First-principles data

| formula | symmetry | method | N(E) within ~0.4 eV of E<sub>F</sub> [states/eV per atom] | mixing enthalpy with respect to Cmcm Ti<sub>2</sub>TaP and Cmcm Ti<sub>2</sub>NbP [meV/atom] |
|---|---|---|---|---|
| NbP<sub>2</sub>TaTi<sub>4</sub> | Amm2 | r2SCAN+D3(BJ) | 0.643 | 0.099 |